Calculated properties

- Ta3In [Pm-3n]: r2SCAN formation energy 0.07 eV/atom
- LiNbN2 [R-3m, rhombohedral], type: chalcopyrite: a second structure type change of volume to the chalcopyrite form 26.0 %, calculated change of the functional's gap to the chalcopyrite form 0.94 eV